{"formula": "6-layer WS2 film with stacking AbA BcB AbA CaC BcB CaC, lettered from the bottom", "case": "sites lettered from the bottom, anions in capitals", "xc": "rev-vdW-DF2 with spin-orbit coupling", "remark": "not checked against measurements", "fraction of the CBM state localized on layer 5 from the bottom [%]": 44, "fraction of the CBM state localized on layer 6 from the bottom [%]": 14}
{"formula": "6-layer stack of BN in Ab Bc Ab Bc Ca Ab stacking", "case": "sites lettered from the bottom, anions in capitals", "xc": "rev-vdW-DF2 with spin-orbit coupling", "remark": "not checked against measurements", "fraction of the CBM state localized on layer 5 from the bottom [%]": 40, "fraction of the CBM state localized on layer 6 from the bottom [%]": 34}